Calculated properties

PBEsol gives diindium pentatelluride (In$_2$Te$_5$) (I4/m, no. 87) a compression modulus of 21 GPa.
PBEsol predicts that ordered Cs$_{0.5}$K$_{0.5}$F (P4/mmm, no. 123) has a compression modulus of 28 GPa.
PBEsol gives ordered Sc$_{0.5}$In$_{0.125}$Al$_{0.25}$Ga$_{0.125}$N (P2/m, no. 10) a compression modulus of 212 GPa.
PET-MAD-S 1.6 (machine-learned potential) gives Mo$_4$Nb$_3$ (C2/m, no. 12) a compression modulus of 154 GPa.